Computed values

When Al2FeHf6 (space group P-62m) is calculated with r²SCAN, the 5d-projected electron count per Hf site in the occupied bands is 3.0, the barycentre of the filled part of the Hf 5d band referenced to the Fermi energy is -1.63 eV, the 3d-projected electron count per Fe site in the occupied bands is 6.9, the barycentre of the filled part of the Fe 3d band referenced to the Fermi energy is -1.88 eV, the 3p-projected electron count per Al site in the occupied bands is 2.4 and the barycentre of the filled part of the Al 3p band referenced to the Fermi energy is -2.27 eV.

We ran r2SCAN+U on WPuTlO6 (space group Imma) and found that its 5f-projected electron count per Pu site in the occupied bands is 4.6, its DOS-weighted average of E − E_VBM over occupied Pu 5f states is -1.84 eV, its 5d-projected electron count per W site in the occupied bands is 2.9, its DOS-weighted average of E − E_VBM over occupied W 5d states is -4.46 eV, its 2p-projected electron count per O site in the occupied bands is 4.7 and its DOS-weighted average of E − E_VBM over occupied O 2p states is -2.52 eV.

When Fe3(SO4)2(OH)5·2H2O (space group P1) is calculated with r2SCAN+U+rVV10, the 3d-projected electron count per Fe site in the occupied bands is 5.6, the DOS-weighted average of E − E_VBM over occupied Fe 3d states is -5.69 eV, the 1s-projected electron count per H site in the occupied bands is 0.3, the DOS-weighted average of E − E_VBM over occupied H 1s states is -6.54 eV, the 3p-projected electron count per S site in the occupied bands is 1.2 and the DOS-weighted average of E − E_VBM over occupied S 3p states is -6.52 eV.

When KAl3Si3O12H2 (space group Cc) is calculated with r²SCAN, the 3p-projected electron count per Si site in the occupied bands is 0.9, the DOS-weighted average of E − E_VBM over occupied Si 3p states is -4.86 eV, the 2p-projected electron count per O site in the occupied bands is 5.2 and the DOS-weighted average of E − E_VBM over occupied O 2p states is -2.84 eV.

When Sc2Ni12Ge7 (space group P-6) is calculated with r²SCAN, the 4p-projected electron count per Ge site in the occupied bands is 3.2 and the barycentre of the filled part of the Ge 4p band referenced to the Fermi energy is -4.16 eV.

When Sc4Co2NiGa (space group R-3m) is calculated with r²SCAN, the 4s-projected electron count per Ga site in the occupied bands is 1.2, the barycentre of the filled part of the Ga 4s band referenced to the Fermi energy is -6.63 eV, the 4p-projected electron count per Ga site in the occupied bands is 2.9 and the barycentre of the filled part of the Ga 4p band referenced to the Fermi energy is -2.16 eV.

We ran r2SCAN+rVV10 on Y6CoBi2 (space group P-62m) and found that its 4d-projected electron count per Y site in the occupied bands is 2.1, its barycentre of the filled part of the Y 4d band referenced to the Fermi energy is -1.60 eV, its 3d-projected electron count per Co site in the occupied bands is 7.8, its barycentre of the filled part of the Co 3d band referenced to the Fermi energy is -1.78 eV, its 6s-projected electron count per Bi site in the occupied bands is 1.6 and its barycentre of the filled part of the Bi 6s band referenced to the Fermi energy is -11.38 eV.

When MgNbOsGa (space group F-43m) is calculated with r²SCAN, the 4d-projected electron count per Nb site in the occupied bands is 4.5, the DOS-weighted average of E − E_VBM over occupied Nb 4d states is -2.43 eV, the 5d-projected electron count per Os site in the occupied bands is 7.1, the DOS-weighted average of E − E_VBM over occupied Os 5d states is -2.54 eV, the 4s-projected electron count per Ga site in the occupied bands is 1.2 and the DOS-weighted average of E − E_VBM over occupied Ga 4s states is -7.59 eV.

We ran r²SCAN on Na4BiInO6 (space group C2) and found that its 5p-projected electron count per In site in the occupied bands is 0.7, its DOS-weighted average of E − E_VBM over occupied In 5p states is -2.30 eV, its 2p-projected electron count per O site in the occupied bands is 5.1 and its DOS-weighted average of E − E_VBM over occupied O 2p states is -1.27 eV.

When C11H18Cl2N4OZn (space group P-1) is calculated with r2SCAN+rVV10, the 2p-projected electron count per N site in the occupied bands is 3.3, the DOS-weighted average of E − E_VBM over occupied N 2p states is -4.90 eV, the 1s-projected electron count per H site in the occupied bands is 0.6, the DOS-weighted average of E − E_VBM over occupied H 1s states is -4.96 eV, the 3d-projected electron count per Zn site in the occupied bands is 10 and the DOS-weighted average of E − E_VBM over occupied Zn 3d states is -5.04 eV.

When C32H20CrF10O4P2 (space group P-1) is calculated with r2SCAN+rVV10, the 3d-projected electron count per Cr site in the occupied bands is 5.5, the DOS-weighted average of E − E_VBM over occupied Cr 3d states is -1.44 eV, the 1s-projected electron count per H site in the occupied bands is 0.7, the DOS-weighted average of E − E_VBM over occupied H 1s states is -6.02 eV, the 2p-projected electron count per C site in the occupied bands is 2.6 and the DOS-weighted average of E − E_VBM over occupied C 2p states is -5.22 eV.

When ScMgKTe3 (space group P21/m) is calculated with r2SCAN+rVV10, the 5p-projected electron count per Te site in the occupied bands is 5.0 and the DOS-weighted average of E − E_VBM over occupied Te 5p states is -1.95 eV.

When Sn4In3AgSr2 (space group P-4m2) is calculated with r²SCAN, the 4d-projected electron count per Ag site in the occupied bands is 9.8, the barycentre of the filled part of the Ag 4d band referenced to the Fermi energy is -4.96 eV, the 5s-projected electron count per In site in the occupied bands is 1.2, the barycentre of the filled part of the In 5s band referenced to the Fermi energy is -6.24 eV, the 5p-projected electron count per In site in the occupied bands is 2.3 and the barycentre of the filled part of the In 5p band referenced to the Fermi energy is -3.75 eV.

We ran r²SCAN on Na2In2(HPO4)4·H2O (space group P-1) and found that its 5s-projected electron count per In site in the occupied bands is 0.5, its DOS-weighted average of E − E_VBM over occupied In 5s states is -6.27 eV, its 5p-projected electron count per In site in the occupied bands is 0.8, its DOS-weighted average of E − E_VBM over occupied In 5p states is -4.56 eV, its 1s-projected electron count per H site in the occupied bands is 0.4 and its DOS-weighted average of E − E_VBM over occupied H 1s states is -7.16 eV.

When BaBiO5N (space group Cm) is calculated with r²SCAN, the 2p-projected electron count per N site in the occupied bands is 1.8, the DOS-weighted average of E − E_VBM over occupied N 2p states is -9.00 eV, the 2p-projected electron count per O site in the occupied bands is 4.8 and the DOS-weighted average of E − E_VBM over occupied O 2p states is -3.26 eV.

We ran r2SCAN+rVV10 on C16H8Cl2N6NiO4 (space group P-1) and found that its 3d-projected electron count per Ni site in the occupied bands is 8.3, its DOS-weighted average of E − E_VBM over occupied Ni 3d states is -1.61 eV, its 2p-projected electron count per C site in the occupied bands is 2.4, its DOS-weighted average of E − E_VBM over occupied C 2p states is -5.99 eV, its 2p-projected electron count per O site in the occupied bands is 4.5 and its DOS-weighted average of E − E_VBM over occupied O 2p states is -4.43 eV.

We ran r²SCAN on V2Zn2BaO8 (space group P-3) and found that its 5p-projected electron count per Ba site in the occupied bands is 5.9, its DOS-weighted average of E − E_VBM over occupied Ba 5p states is -10.10 eV, its 3d-projected electron count per Zn site in the occupied bands is 9.9, its DOS-weighted average of E − E_VBM over occupied Zn 3d states is -3.91 eV, its 3d-projected electron count per V site in the occupied bands is 3.0 and its DOS-weighted average of E − E_VBM over occupied V 3d states is -2.82 eV.

When ZnPt3Ba3 (space group C2/m) is calculated with r²SCAN, the 5p-projected electron count per Ba site in the occupied bands is 6.0, the barycentre of the filled part of the Ba 5p band referenced to the Fermi energy is -13.75 eV, the 5d-projected electron count per Pt site in the occupied bands is 9.5, the barycentre of the filled part of the Pt 5d band referenced to the Fermi energy is -2.67 eV, the 3d-projected electron count per Zn site in the occupied bands is 10 and the barycentre of the filled part of the Zn 3d band referenced to the Fermi energy is -7.25 eV.

When GaBa4ON3 (space group Pbca) is calculated with r²SCAN, the 2p-projected electron count per O site in the occupied bands is 5.3, the DOS-weighted average of E − E_VBM over occupied O 2p states is -2.17 eV, the 2p-projected electron count per N site in the occupied bands is 4.5 and the DOS-weighted average of E − E_VBM over occupied N 2p states is -1.31 eV.

We ran r2SCAN+rVV10 on Rb3OBr (space group Pnma) and found that its 4p-projected electron count per Rb site in the occupied bands is 6.0, its DOS-weighted average of E − E_VBM over occupied Rb 4p states is -11.20 eV, its 2p-projected electron count per O site in the occupied bands is 5.4, its DOS-weighted average of E − E_VBM over occupied O 2p states is -0.22 eV, its 4p-projected electron count per Br site in the occupied bands is 5.8 and its DOS-weighted average of E − E_VBM over occupied Br 4p states is -3.76 eV.

We ran r²SCAN on Cu4PtZr (space group F-43m) and found that its 4d-projected electron count per Zr site in the occupied bands is 3.3, its barycentre of the filled part of the Zr 4d band referenced to the Fermi energy is -2.79 eV, its 5d-projected electron count per Pt site in the occupied bands is 9.1, its barycentre of the filled part of the Pt 5d band referenced to the Fermi energy is -3.37 eV, its 3d-projected electron count per Cu site in the occupied bands is 9.7 and its barycentre of the filled part of the Cu 3d band referenced to the Fermi energy is -3.20 eV.

We ran r²SCAN on Pd2Ca2Sr (space group C2/c) and found that its 4d-projected electron count per Pd site in the occupied bands is 9.7 and its barycentre of the filled part of the Pd 4d band referenced to the Fermi energy is -2.77 eV.

When C24H12I4N2 (space group P-1) is calculated with r2SCAN+rVV10, the 2p-projected electron count per C site in the occupied bands is 2.7, the DOS-weighted average of E − E_VBM over occupied C 2p states is -5.54 eV, the 1s-projected electron count per H site in the occupied bands is 0.7, the DOS-weighted average of E − E_VBM over occupied H 1s states is -6.66 eV, the 2p-projected electron count per N site in the occupied bands is 3.3 and the DOS-weighted average of E − E_VBM over occupied N 2p states is -4.36 eV.

When Cu3(PO4)2·H2O (space group C2/c) is calculated with r2SCAN+U, the 3d-projected electron count per Cu site in the occupied bands is 9.2, the DOS-weighted average of E − E_VBM over occupied Cu 3d states is -3.30 eV, the 1s-projected electron count per H site in the occupied bands is 0.4, the DOS-weighted average of E − E_VBM over occupied H 1s states is -7.31 eV, the 3p-projected electron count per P site in the occupied bands is 1.0 and the DOS-weighted average of E − E_VBM over occupied P 3p states is -5.34 eV.

We ran r2SCAN+rVV10 on InPbS2Cl (space group P21/m) and found that its 3p-projected electron count per S site in the occupied bands is 4.6, its DOS-weighted average of E − E_VBM over occupied S 3p states is -2.02 eV, its 3p-projected electron count per Cl site in the occupied bands is 5.5 and its DOS-weighted average of E − E_VBM over occupied Cl 3p states is -2.67 eV.

We ran r²SCAN on Ti2RhAuAl2 (space group P-6m2) and found that its 3p-projected electron count per Al site in the occupied bands is 2.5 and its barycentre of the filled part of the Al 3p band referenced to the Fermi energy is -3.32 eV.

We ran r2SCAN+rVV10 on LiIn2PaSe4 (space group P2/m) and found that its 4p-projected electron count per Se site in the occupied bands is 4.4 and its DOS-weighted average of E − E_VBM over occupied Se 4p states is -2.76 eV.

When Mo4FeMg3Sr8O24 (space group C2/m) is calculated with r2SCAN+U, the 3d-projected electron count per Fe site in the occupied bands is 6.1, the DOS-weighted average of E − E_VBM over occupied Fe 3d states is -4.00 eV, the 4d-projected electron count per Mo site in the occupied bands is 3.3, the DOS-weighted average of E − E_VBM over occupied Mo 4d states is -5.97 eV, the 2p-projected electron count per O site in the occupied bands is 5.1 and the DOS-weighted average of E − E_VBM over occupied O 2p states is -3.86 eV.

We ran r2SCAN+rVV10 on CuC2NH2Br (space group P-1) and found that its 1s-projected electron count per H site in the occupied bands is 0.6, its DOS-weighted average of E − E_VBM over occupied H 1s states is -7.43 eV, its 4p-projected electron count per Br site in the occupied bands is 5.6 and its DOS-weighted average of E − E_VBM over occupied Br 4p states is -3.59 eV.

We ran r²SCAN on NaMnSe2O8 (space group C2/m) and found that its 3d-projected electron count per Mn site in the occupied bands is 4.9, its DOS-weighted average of E − E_VBM over occupied Mn 3d states is -3.08 eV, its 4p-projected electron count per Se site in the occupied bands is 1.4, its DOS-weighted average of E − E_VBM over occupied Se 4p states is -6.58 eV, its 2p-projected electron count per O site in the occupied bands is 4.9 and its DOS-weighted average of E − E_VBM over occupied O 2p states is -3.54 eV.

We ran r²SCAN on IrCo2ScB (space group P4/mmm) and found that its 2p-projected electron count per B site in the occupied bands is 2.8 and its barycentre of the filled part of the B 2p band referenced to the Fermi energy is -4.91 eV.

We ran r²SCAN on Ni10LaSr (space group Pmmm) and found that its 5d-projected electron count per La site in the occupied bands is 2.6, its barycentre of the filled part of the La 5d band referenced to the Fermi energy is -2.93 eV, its 4f-projected electron count per La site in the occupied bands is 0.3, its barycentre of the filled part of the La 4f band referenced to the Fermi energy is -1.83 eV, its 3d-projected electron count per Ni site in the occupied bands is 8.9 and its barycentre of the filled part of the Ni 3d band referenced to the Fermi energy is -1.84 eV.